Simulation summary

r2SCAN with HSE06 band edges run on YGe/GaAs(001) metal-semiconductor junction (remark: this method failed its lab check) finished: electron barrier = 0.48 eV, hole barrier = 0.74 eV
r2SCAN meta-GGA run on tellurium substituted for germanium or silicon at the interface of Si0.5Ge0.5 grown on Si(111), 1.95×10¹⁴/cm² (remark: the alloy is an ordered stand-in) finished: segregation energy (from the interior of Si) = -0.04 eV, segregation energy (from the interior of Si0.5Ge0.5) = -0.13 eV, partition energy (inside Si0.5Ge0.5 less inside Si) = 0.08 eV